{"formula": "trigonal ordered Zr0.5Ti1.5CS", "sg": "P3m1", "xc": "r²SCAN-L", "D(E) averaged from about 0.2 eV below to about 0.2 eV above E_F [states/eV per atom]": 0.274}
{"formula": "orthorhombic ZrSi2CGe2", "sg": "Imm2", "xc": "r²SCAN+rVV10", "theoretical band gap [eV]": 0.0}
{"formula": "tetragonal NbCuRhAl", "sg": "P4mm", "xc": "PET-MAD-S 1.6 (machine-learned potential)", "Voigt–Reuss–Hill shear modulus [GPa]": 75.73, "Young's modulus (Voigt–Reuss–Hill average) [GPa]": 197.4, "second-order elastic constant C11 [GPa]": 272.8, "second-order elastic constant C12 [GPa]": 96.92, "second-order elastic constant C13 [GPa]": 136.2, "second-order elastic constant C33 [GPa]": 220.9}
{"formula": "cubic Sc4PN3", "sg": "Pm-3m", "xc": "PET-OMat-S (machine-learned potential)", "ΔE_f [eV per atom]": -1.5}
{"formula": "Pb4CGe3", "sg": "P-4m2", "case": "-3% biaxial strain in the (001) plane", "xc": "MACE-MPA-0 (machine-learned potential)", "total energy per atom referenced to zero strain [meV per atom]": 7.781, "mean biaxial stress (tension positive) [GPa]": -1.361}
{"formula": "trigonal TiWP2", "sg": "P-3m1", "xc": "SOGGA", "ΔE_f [eV per atom]": -0.9}
{"formula": "triclinic Sr4ZrPb3O12", "sg": "P-1", "xc": "HSE", "theoretical band gap [eV]": 2.3}
{"formula": "BaRh3B2", "sg": "P6/mmm", "case": "-1% biaxial strain in the (0001) plane", "xc": "r²SCAN", "out-of-plane strain normal to (0001) [%]": 0.546}
{"formula": "Ag2NiSi", "sg": "P63/mmc", "xc": "r²SCAN", "mass density [g/cc]": 8.221, "average nearest-neighbor distance ⟨d_NN⟩ [Å]": 2.506, "lattice parameter a [Å]": 3.960, "lattice constant c [Å]": 8.998, "average Ag-site bond length (11 nearest neighbors) [Å]": 2.781}
{"formula": "tetragonal ordered Sc0.5Al0.5N", "sg": "P4/mmm", "case": "+3.6% isotropic strain within the (001) plane", "xc": "GW (G₀W₀@PBE)", "theoretical band gap [eV]": 1.8}
{"formula": "perovskite YRuO3", "xc": "r²SCAN", "atomic volume [Å^3/atom]": 11}
{"formula": "zinc-blende ZnS", "sg": "F-43m", "case": "+2% equibiaxial strain in (110), other strain components zero", "xc": "LDA+U", "total energy per atom referenced to zero strain [meV per atom]": 8.161, "mean biaxial stress (tension positive) [GPa]": 3.827}